Formula & Symmetry & Case & Theory & Electron effective mass [electron masses] \\
\hline
layered perovskite strontium pyroniobate & Cmc2$_{1}$, No. 36 & under uniaxial strain of -3% in the [100] direction, other dimensions fixed & r²SCAN & 1.17 \\